Simulation summary

At the r2SCAN level, cleavage along a (111) plane doped with Ag at Cu sites in copper (Cu) (No. 225) (4.52 Ag per nm² or 1 per 4 primitive cells of the plane, neutral cell, cut between atomic planes 2.06 Å apart) (remark: not checked against measurements) shows a relaxed cleavage energy (sum over both faces) of 2.73 J m-2.

According to RPBE//rev-vdW-DF2, the breakup of adsorbed SiH2N(C(CH3)(NCH(CH3)2))(CH(CH3)2) into surface-bound iPr-amd and SiH2 fragments on the Ni-terminated δ-Ni2Si(100) slab (bulk axes b < a < c) (iPr-amd: N,N'-diisopropylacetamidinate) (remark: not checked against measurements) has a reaction energy for separately adsorbed reactants and products of 0.19 eV.

According to r2SCAN+rVV10, one CH4 molecule in amorphous SiC:H dielectric whose H atomic fraction is 42% (represented by Si40C44H60) (at one cell's lowest site, centred 1.65 Å from the nearest atom of the undisturbed glass, closest contact H to H 1.92 Å) (remark: not checked against measurements; the glass is a bond-switching model) has a ΔE_sol (free gas → dissolved state, negative if exothermic) of 0.39 eV and a ZPE term in the dissolution energy of 0.12 eV.

At the r2SCAN level, an O atom (bonded to 3 In and 1 Ga; 3.76 Å from the defect) at an O vacancy (charge 0; the missing O was bonded to 3 In and 1 Ga; nearest metals Ga at 1.8 Å, In at 2.0 Å, In at 2.3 Å, In at 2.6 Å and Ga at 3.6 Å) in a-InGaZnO4 (remark: not checked against measurements; a learned potential made the glass; it may ionize in a larger cell; with the core hole its sign may differ) shows an O 1s BE shift (initial state only) vs. mean O BE of the defect-free film of 0.33 eV and an initial-state O 1s core-level binding energy shift relative to the same atom in the defect-free structure of -0.04 eV.

According to PBEsol Born charges, the cell's unreacted N-H bonds (4, held in place) around the step N-H* + HfCl4 → N-HfCl3* + HCl on AlN(10-10), with one NH2 on each top Al and one H on each top N (0.9 nm² cell) (remark: not checked against measurements; the product may have lower forms; rough, from few k-points) has a total infrared stretching intensity after the reaction step, polarised perpendicular to the surface of 80 km/mol.

At the r2SCAN level, an O atom (bonded to 3 In and 1 Zn; 2.77 Å from the defect) at an O vacancy holding two H (charge 0; as two H on metals; the missing O was bonded to 3 In and 1 Zn; nearest metals In at 2.1 Å, In at 2.2 Å, Zn at 2.3 Å, In at 3.1 Å and In at 3.2 Å) in amorphous In-Ga-Zn-O (In:Ga:Zn = 10:1:1) (remark: not checked against measurements; a learned potential made the glass; with the core hole its sign may differ) shows an O 1s BE shift (initial state only) vs. mean O BE of the defect-free film of -0.29 eV and an initial-state O 1s core-level binding energy shift relative to the same atom in the defect-free structure of -0.01 eV.

According to harmonic transition-state theory on rev-vdW-DF2, the reaction Co(iPr-amd)2* + H* → Co(iPr-amd)* + HiPr-amd* on Co(0001) (HiPr-amd: N,N'-diisopropylacetamidine, iPr-amd: N,N'-diisopropylacetamidinate) (remark: this method missed its lab check on barriers; the saddle is only one stage's, and another may be higher; the barrier may be far too high, as the path may not begin at the reactant's lowest pose; DFT didn't follow the whole path) has a log10 of the forward rate coefficient in s⁻¹ per surface site at 200 °C, for unit coverages of the reactants of -12.3, a log10 of the forward rate coefficient in s⁻¹ per surface site at 300 °C, for unit coverages of the reactants of -8.3, a log10 of the forward rate coefficient in s⁻¹ per surface site at 400 °C, for unit coverages of the reactants of -5.4 and a log10 of the reverse rate constant in s⁻¹ at 300 °C, per site at unit coverages of -8.4.

At the PBE0-D3(BJ)//ωB97X-D3(BJ) level, the gas-phase dissociative ionization e⁻ + Sn(OMe)3 → Sn(OMe)2⁺ (rearranged) + OCH3 + 2 e⁻ (remark: not checked against measurements) shows a thermochemical reaction threshold ΔE(0 K) of 9.38 eV.

At the ωB97X-D3(BJ) level, gaseous GeFBr3 (name: tribromofluorogermane) shows an E_ZPE of 0.151 eV, a min. harmonic vib. freq. of 88 cm⁻¹ and a highest harmonic vibrational frequency of 734 cm⁻¹.

According to HISS, normal Al-O bond near the interface of a-Al2O3 on a-InGaZn4O7 (0.9 Å into the amorphous Al2O3 from interface 1, total charge 0, reaction: Al-O + H2 → Al-H + H-O) (remark: one path at one site in one model; the reactants have a lower arrangement; not checked against measurements) has an initial-state energy, E_IS, with the lone neutral site and H2 in the gas phase as the energy zero of 1.07 eV.

At the transition-state theory on HSE06-D3(BJ)//r2SCAN+rVV10 level, the reaction OH* + OctSH → C8H17S* + H2O (OctSH = 1-octanethiol) on amorphous SiO2 with 4.1 OH per nm² (2.90 nm² cell, gas at 10 Pa) (remark: r2SCAN+rVV10 missed its lab check on sticking probabilities; one patch of a glass that a learned potential made; the slab has a lower form) shows an Arrhenius activation energy for reaction from the adsorbed state (250 °C) of 1.76 eV, a log10(k/s⁻¹) from the adsorbed state at 250 °C of -5.8, a log10 of the backward rate constant (s⁻¹) at 250 °C of -1.7 and a log10 of the reaction probability per impingement at T = 250 °C of -13.9.

According to PBEsol on HSE06 geometries, the H–vacancy complex (H(i)–v(In)) in bixbyite indium sesquioxide (charge -1, spin 1/2, on the In site with 6 O at a mean 2.19 Å, about C1 symmetry, nucleus: O with 4 In at 2.17 to 2.26 Å, 2.67 Å from the atom with the most spin) (remark: this charge is never the stable one) has a Fermi contact hyperfine coupling a_iso of ¹⁷O of -6.75 MHz, an A_dip(¹⁷O) (A∥ = A_iso + 2A_dip) of -17.8 MHz, an oxygen-17 quadrupole coupling constant (QCC) of -1.18 MHz and a Voronoi atomic spin population ρ of 0.110 electrons.

At the DD-PBE0 on HSE06 geometries level, the vacancy–Si complex (v(C)–Si(C)) in 4H-carborundum (No. 186) (4H polytype, charge +1, spin 1/2, on the quasi-cubic site of C and the quasi-cubic site of C, about C1 symmetry, nucleus: Si with 3 C at 1.87 to 1.92 Å and 1 Si at 2.56 Å, 3.3 Å from the atom with the most spin) (remark: the isotropic part lacks core polarization) shows an A_iso(²⁹Si) of -37.0 MHz and a b(²⁹Si) (A∥ = a + 2b) of -6.77 MHz.

According to PBEsol + Boltzmann transport with electron-phonon scattering, LaIn3 (No. 221) (remark: the same calculation in r2SCAN missed its lab check on Hall coefficients for a constant mean free path) has an ordinary Hall coefficient R_0 in the weak-field limit at 295 K (negative for electron-like carriers) of -2.58 ×10⁻¹⁰ m³/C and a phonon-limited Hall mobility μ_H at 295 K of 16 cm2/V·s.

According to ωB97M-V//ωB97X-D3(BJ), the gas-phase protolysis Ir(acac)(CO)2 + H2O2 → Ir(OOH)(CO)2 + Hacac (Hacac: acetylacetone (enol), acac: acetylacetonate) has an Eckart tunneling coefficient of the highest-lying transition state at 100 °C of 1, an Eckart tunneling coefficient of the highest-lying transition state at 200 °C of 1, an Eckart tunneling coefficient of the highest-lying transition state at 300 °C of 1 and an Eckart tunneling coefficient of the highest-lying transition state at 400 °C of 1.

At the PBEsol + Kubo-Greenwood level, C atoms dispersed at random in the lattice interstices of metallic rhodium (Rh) (No. 225) (5.8 per 100 lattice sites, atoms at rest, averaged over directions) (remark: not checked against measurements) shows a ρ_res of 9.3 micro-ohm cm and a specific residual resistivity of the defects ρ_0/c of 1.6 μΩ cm per % of sites.